Calculated properties

crystal, space group, case, theory, energy relative to the unstrained cell [meV/atom], "mean in-plane stress, positive in tension [GPa]"
potassium ruthenium oxide (KRuO₃), R3̄, +4.5% equibiaxial strain in (0001), PBEsol, 48.98, 12.12